Formula	Space group	Case	Functional	Remark	Surface energy [J/m2]
Au4Cu4In	I4/m	(100) surface, 12.1 Å film	PBEsol	-	1.26
(111) Pd3Ag surface	Pm-3m	4.5 Å thin film	EAM (force field)	-	1.34
(010) ScZr5N6 surface	C2/m	9.6 Å thin film	PBEsol	-	3.03
(11-20) RbHgBiBr6 surface	P312	11.0 Å thin film	r2SCAN+SOC	doubtful: it includes the strain energy of another functional's geometry	0.09
Ti2TaMn3	P4/mmm	(110) surface, 8.4 Å film	SevenNet-0 (machine-learned potential)	-	2.49
(100) BaZn2AlGe surface	I4mm	6.7 Å thin film	PBEsol	-	0.90
CeNi2As2	P4/nmm	(100) surface, 4.2 Å film	HSE06	doubtful: it includes the strain energy of another functional's geometry	0.95
SrCd2	Imma	(110) surface, 6.4 Å film	MACE-MPA-0 (machine-learned potential)	-	0.60
(001) FePd3Cu surface	Cmcm	7.7 Å thin film	MACE-MPA-0 (machine-learned potential)	-	1.59
(100) Ti2Bi surface	I4/mmm	6.1 Å thin film	BEEF-vdW	doubtful: it includes the strain energy of another functional's geometry	1.28
(010) TiRu6Si5 surface	Cmmm	6.2 Å thin film	r2SCAN+SOC	doubtful: it includes the strain energy of another functional's geometry	1.82
(10-10) GaBiTe2 surface	R-3m	5.1 Å thin film	LDA	doubtful: it includes the strain energy of another functional's geometry	0.44
RuFeSi	Cmcm	(100) surface, 3.8 Å film	LDA	doubtful: it includes the strain energy of another functional's geometry	2.62
(010) ZrAuGa surface	Pnma	8.0 Å thin film	PBEsol	-	2.02
(11-20) Ba6IrPt surface	R-3	11.4 Å thin film	PBEsol	-	0.50
(100) LaRuNAs surface	P4/nmm	4.0 Å thin film	r²SCAN	-	1.20
(100) Pd4CuSn surface	C2/m	9.0 Å thin film	r²SCAN	-	1.27
KLiBr2	Cmcm	(010) surface, 14.5 Å film	r²SCAN	-	0.25
(10-11) Co2CuSn4 surface	R-3m	10.5 Å thin film	SevenNet-0 (machine-learned potential)	-	0.74
LuPtP	P-6m2	(11-20) surface, 4.1 Å film	r2SCAN+SOC	-	1.59
(10-10) PtAg surface	P-3m1	9.6 Å thin film	r²SCAN	doubtful: the cells may differ in a second way, such as a distortion that only some of them made, so their differences needn't come from the stated change	1.24
(100) YFe2Ge2 surface	I4/mmm	7.9 Å thin film	r²SCAN	doubtful: it includes the strain energy of another functional's geometry	1.46
(100) β-MoGe2 surface	I4/mmm	4.9 Å thin film	SevenNet-l3i5 (machine-learned potential)	-	1.20
(11-20) SrYAu2Zn2 surface	P-3m1	9.1 Å thin film	r²SCAN	-	1.06
Nb3Ni2	I4/mmm	(110) surface, 4.5 Å film	PBEsol	-	2.25
Cd5HgTe6	C2	(100) surface, 20.7 Å film	HSE06	-	0.25
SrRuNiO6	P312	(11-20) surface, 10.0 Å film	PBEsol	doubtful	0.73
(010) ordered Cd0.6Zn0.4Te surface	Cm	4.5 Å thin film	r²SCAN	-	0.23
(101) CaCo2Sn2 surface	I4/mmm	7.8 Å thin film	MACE-MPA-0 (machine-learned potential)	-	0.95
In5Sn	R32	(10-10) surface, 9.9 Å film	BEEF-vdW	doubtful: it includes the strain energy of another functional's geometry	0.33
ZrPdSn	Pnma	(010) surface, 9.0 Å film	MACE-MPA-0 (machine-learned potential)	doubtful	1.30
CaZnSbH	R-3m	(11-20) surface, 10.8 Å film	MACE-MPA-0 (machine-learned potential)	-	0.50